[N12] As1 Mg1 Pt1 (space group F-43m): density of states within about 0.2 eV of the Fermi level = 0.421 states/eV per atom, mean Fermi velocity = 7.149 10⁵ m/s, Drude plasma energy (mean over directions) = 5.899 eV, resistivity times mean free path, ρλ (mean over directions) = 11.07 10⁻¹⁶ Ω m²
[optB88-vdW] B2 NiAl (space group Pm-3m), -1% uniaxial strain along [110]: density of states within about 0.2 eV of the Fermi level = 0.416 states/eV per atom, mean Fermi velocity = 7.046 10⁵ m/s, energy relative to the unstrained cell = 0.776 meV/atom, uniaxial stress, positive in tension = -2.104 GPa